Calculated properties

According to r²SCAN+rVV10, RbIrPoO6 (P312) (remark: doubtful) has a CBM effective mass of 1.14 m0.
According to LDA, monoclinic SrAgBiSe3 (P21/m, monoclinic) has a CBM effective mass of 0.23 m0.
According to GLLB-SC, orthorhombic Mg2Cd2SeTe3 (Amm2, orthorhombic) has a CBM effective mass of 0.17 m0.
According to r²SCAN+D3(BJ), monoclinic Ag3I2ClBr6 (C2/m, monoclinic) (remark: doubtful) has a CBM effective mass of 0.49 m0.
At the r²SCAN level, orthorhombic FrNaLiP (Pmn21, orthorhombic) shows a CBM effective mass of 0.17 m0.
According to rMS-RPBEl, RbNaTeBr6 (P312) has a CBM effective mass of 1.70 m0.
According to BEEF-vdW, a sheet of SrH2S2 (P-3m1) (4 layers) has a CBM effective mass of 0.46 m0.
According to HSE06, K2SnSeTe (P21/m) has a CBM effective mass of 0.34 m0.
At the LDA level, BaGa2Se4 (Cccm) shows a CBM effective mass of 0.37 m0.
At the r²SCAN level, LiTlHgTe2 (C2/m) shows a CBM effective mass of 0.21 m0.
According to LDA, an isolated sheet of rhombohedral ZrS2 (R-3m, rhombohedral) (4-layer) has a CBM effective mass of 0.41 m0.
At the LDA level, a sheet of ZrTeS4 (C2/m) (1 layer) (remark: doubtful) shows a CBM effective mass of 0.18 m0.
According to rVV10, an isolated sheet of monoclinic CaOBr (C2/m, monoclinic) (2-layer) (remark: doubtful) has a CBM effective mass of 0.89 m0.
According to r²SCAN+D3(BJ), RhPCl2 (P3m1) has a CBM effective mass of 0.63 m0.
At the PBEsol level, tetragonal Sr2ScO3Cl (P4/nmm, tetragonal) shows a CBM effective mass of 0.49 m0.
According to r²SCAN, monoclinic SrCaIn2Al2Te4Se4 (P2, monoclinic) has a CBM effective mass of 0.25 m0.
According to HISS, an isolated sheet of rhombohedral Bi2Te3 (R3m, rhombohedral) (3-layer) has a CBM effective mass of 0.10 m0.
According to PBEsol, In4AlGaP4Sb2 (Cm) (remark: doubtful: it relaxed to a cell whose proportions differ from the given one's by over 8%) has a CBM effective mass of 0.05 m0.
According to r²SCAN+rVV10, tetragonal BaCaTi2O6 (P4mm, tetragonal) (remark: doubtful) has a CBM effective mass of 0.62 m0.
According to PBEsol, In3GaAl8As12 (Cm) has a CBM effective mass of 0.08 m0.
At the r²SCAN level, monoclinic Na2Li2V4Se5S3 (Cm, monoclinic) shows a CBM effective mass of 0.91 m0.
At the TM level, Mg2HfGeO6 (R3) (remark: doubtful: the cell isn't fully relaxed) shows a CBM effective mass of 0.45 m0.
According to r²SCAN, SrVSbO6 (Cm) (remark: doubtful: two programs disagree under PBEsol) has a CBM effective mass of 4.62 m0.
At the rSCAN level, rhombohedral Y2CI2 (R-3m, rhombohedral) shows a CBM effective mass of 0.49 m0.